With r2SCAN+rVV10, we obtain for a film of Mo5Si3(110) (I4/mcm) on LaNbO4(110) (C2/c) (remark: this method failed a lab check: work of separation) a work of separation of 1.32 J/m².

With r2SCAN+rVV10, we obtain for Pm-3m HoHg(110) on Fm-3m PbS(110) (remark: this method failed a lab check: work of separation) a work of separation of 1.54 J/m².

Calculations on a film of Ca2Si(011) (Pnma) on BaCu4S3(010) (Cmcm) with r2SCAN+rVV10 yield a work of separation of 1.10 J/m², a shortest distance across of 2.65 Å and an interface dipole of -0.01 eV.

Calculations on a film of CoF2(100) (P4_2/mnm) on KNdTe2(10-14) (R-3m) with r2SCAN+rVV10 yield a work of separation of 0.83 J/m², a shortest distance across of 2.37 Å and an interface dipole of 1.06 eV.

With r2SCAN+rVV10, we obtain for Pm-3m RuAl(110) on F-43m CdSe(110) (remark: this method failed a lab check: work of separation) a work of separation of 1.72 J/m².

Calculations on a film of FeAl3Si2(001) (Pbcn) on NbN(10-12) (P-6m2) with r2SCAN+rVV10 yield a work of separation of 3.87 J/m², a shortest distance across of 2.11 Å and a contact potential of 0.71 eV.

With r2SCAN+rVV10, we obtain for a film of AlInP2(100) (P-4m2) [zincblende (110)] on ZnSnAs2(110) (I-42d) a work of separation of 1.83 J/m², a shortest distance across of 2.36 Å and an interface dipole of 0.04 eV.

With r2SCAN+rVV10, we obtain for Bi(0001)/CdF2(110) (remark: this method failed a lab check: a work of adhesion's change between two substrates) a work of separation of 0.56 J/m², a work of adhesion (at most twice the metal's surface energy) of 0.56 J/m² and a contact angle of 38 degrees.

Calculations on Cu(111)/Mo-terminated Mo3Si(110) with r2SCAN+rVV10 yield a work of separation of 4.25 J/m², a work of adhesion (at most twice the metal's surface energy) of 3.71 J/m², a contact angle of 0 degrees and a spacing of 1.60 Å.

Calculations on a film of LiPb(10-11) (R-3m) on CdS(11-20) (P6_3mc) with r2SCAN+rVV10 (remark: this method failed a lab check: work of separation) yield a work of separation of 0.95 J/m².

Calculations on a film of CdTe(100) (F-43m) on Rb2HgO2(001) (I4/mmm) with r2SCAN+rVV10 yield a work of separation of 0.36 J/m², a shortest distance across of 2.12 Å and an interface dipole of 1.93 eV.

With r2SCAN+rVV10, we obtain for a film of Sr3SiO5(101) (P4/ncc) on Bi2Se3(0001) (R-3m) a work of separation of 0.73 J/m², a shortest distance across of 2.05 Å and an interface dipole of -1.33 eV.

Calculations on a film of InGaN2(100) (Pmc2_1) [wurtzite (11-20)] on ZnSe(100) (F-43m) with r2SCAN+rVV10 yield a work of separation of 1.54 J/m², a shortest distance across of 1.92 Å and an interface dipole of -0.07 eV.

With r2SCAN+rVV10, we obtain for a film of Nb3Te4(10-10) (P6_3/m) on Cu6Sn5(001) (C2/c) a work of separation of 1.28 J/m², a shortest distance across of 2.56 Å and a contact potential of -0.82 eV.

With r2SCAN+rVV10, we obtain for a film of SiO2(110) (I-42d) on Sb2Te3(0001) (R-3m) a work of separation of 0.06 J/m², a shortest distance across of 1.99 Å and an interface dipole of 0.46 eV.

With r2SCAN+rVV10, we obtain for a film of TaAs(103) (I4_1md) on TaB2(10-11) (P6/mmm) a work of separation of 1.75 J/m², a shortest distance across of 2.05 Å and a contact potential of 0.38 eV.

With r2SCAN+rVV10, we obtain for a film of SrZrO3(100) (Pm-3m) on Ag2SiS3(001) (P2_1/c) a work of separation of 0.67 J/m², a shortest distance across of 2.17 Å and an interface dipole of -1.53 eV.

With r2SCAN+rVV10, we obtain for a film of TaN(100) (Fm-3m) on BaAgP(10-10) (P6_3/mmc) (remark: this method failed a lab check: work of separation) a work of separation of 0.84 J/m².

With r2SCAN+rVV10, we obtain for a film of WN(0001) (P-6m2) on CuPN2(110) (I-42d) (remark: this method failed a lab check: work of separation) a work of separation of 4.01 J/m².

With r2SCAN+rVV10, we obtain for a film of ZrTe2(0001) (P-3m1) on Li2S(111) (Fm-3m) (remark: this method failed a lab check: work of separation) a work of separation of 0.33 J/m².

With r2SCAN+rVV10, we obtain for NiAl(110)/MgF2(110) (remark: this method failed a lab check: a work of adhesion's change between two substrates) a work of separation of 0.50 J/m², a work of adhesion (at most twice the metal's surface energy) of 0.50 J/m² and a contact angle of 138 degrees.

Calculations on Ga(010)/TaB(101) with r2SCAN+rVV10 yield a work of separation of 2.93 J/m², a work of adhesion (at most twice the metal's surface energy) of 2.64 J/m², a contact angle of 0 degrees and a spacing of 1.46 Å.

With r2SCAN+rVV10, we obtain for P-421c Pd4Se(100) on C2/m As2Te3(001) (remark: this method failed a lab check: work of separation) a work of separation of 2.39 J/m².

Calculations on a film of MoC(10-11) (P-6m2) on PtSb(10-10) (P6_3/mmc) with r2SCAN+rVV10 yield a work of separation of 1.96 J/m², a shortest distance across of 2.24 Å and a contact potential of -0.63 eV.